First-principles data

Within r²SCAN, a (110) slab of protactinium dioxide (PaO2) (Fm-3m) (thickness t = 3.8 Å) is found to have a WF of 2.29 eV.
Within mBEEF, a neutral vacant Pd site (next to 8 Pd and 4 Sn) in CrPd6Sn (P4/mmm) (32 atoms per supercell) is found to have a DOS within ~0.4 eV of EF of 0.891 states/eV per atom, a spin polarisation near the Fermi level of 38.04 %, a cell spin magnetic moment of 13.46 Bohr magnetons and a largest local spin magnetic moment μ_spin of 3.577 Bohr magnetons.
Within GGA-PBEsol, Ge2Si5C (Amm2) is found to have a DOS within ~0.4 eV of EF of 0.122 states/eV per atom.
A (101) slab of Zr4AuAs (P4/mcc) (thickness t = 8.4 Å) was studied in DFT-LDA (remark: doubtful: it includes the strain energy of another functional's geometry), where its surface energy per unit area equals 1.97 J/m².
Within r2SCAN+rVV10, neutral B at an interstitial site in Pd3Cu13 (Amm2) (32-atom simulation cell, Pd-rich chemical potentials) is found to have an energy of formation of 0.93 eV.
Within rVV10, gamma-palladium(II) chloride (P21/c) is found to have a me* of 0.63 m_e.
Within GGA-PBEsol, Sc4CoRh5Sn4 (Pm) is found to have an average volume per atom of 17.5 A^3/atom.
In experiments on undoped CdIn2S2Se2 (phase not stated), the band gap is 1.95 eV (298 K). Within HSE, an Al dopant on an In site (site 1 of 2) in CdIn2S2Se2 (C2) (1 out of 10) is found to have a calculated max. energy gap near EF of 2.238 eV and a calculated occupied-unoccupied gap of 2.238 eV.
Within vdW-DF, the (11-20) surface of Co4NiCu (P3m1) (7.4 Å film) is found to have a WF of 4.04 eV.
Within r²SCAN, a (001) slab of Mg6Pt5Ag (P2/m) (thickness t = 13.7 Å) is found to have a mean nearest-neighbour distance of 2.696 Å, a film thickness (nucleus to nucleus) of 11.75 Å and a smallest interatomic separation of 2.615 Å.
Within HSE, Ba7Sr4Ca (P-3m1) is found to have a calculated energy band gap of 0.00 eV.
Within DFT-LDA, Li2Cd2Ag (P4/m) is found to have a DOS within ~0.4 eV of EF of 0.311 states/eV per atom.
Within r²SCAN, potassium calcium bromide (KCaBr3) (R-3) is found to have a calculated energy band gap of 5.44 eV.
Within BEEF-vdW, As substituting for S (site 1 of 3) in HfSnS3Se (P-1) (1 in 12) is found to have a cell spin magnetic moment of 0.919 Bohr magnetons and a largest local spin magnetic moment μ_spin of 0.220 Bohr magnetons.
A (010) slab of CoNiB (Fdd2) (thickness t = 9.2 Å) was studied in r2SCAN-L (remark: doubtful: it includes the strain energy of another functional's geometry), where its surface energy per unit area equals 2.35 J/m².
A (110) slab of Ta2CN (Cmc21) (thickness t = 8.2 Å) was studied in HSE03, where its calculated energy band gap equals 0.00 eV.